Ru(CO)₃ adsorbed on the Al/Ru termination of RuAl(110)
functional: rev-vdW-DF2
largest C-O bond length inside the adsorbate: 1.25 Å
r(Ru–O) within the adsorbate: 2.16 Å